DFT results

[DFT-r2SCAN] Pca2₁ ZrO₂, (111) film, ε_biax = +3%, homogeneous ferroelectric switching, layer-swapping path (polar to spacer, spacer to polar) (remark: not checked against measurements): switched charge density along c divided by two (P_s) = 38.9 μC/cm2
[DFT-PBEsol] wurtzite ZnO with 50% Mg on the cation sublattice, (0001) epitaxial film, biaxial strain of +1%, alloy modelled by one Zn₂₄Mg₂₄O₄₈ SQS, spatially uniform P reversal passing through hexagonal BN-like layers: switched charge density along c divided by two (P_s) = 75.9 μC/cm2
[DFT-r2SCAN] wurtzite AlN with 16.7% Y on the cation sublattice, (0001) epitaxial film, biaxial strain of -2%, alloy modelled by one Al₄₀Y₈N₄₈ SQS, spatially uniform P reversal passing through hexagonal BN-like layers: switched charge density along c divided by two (P_s) = 130.7 μC/cm2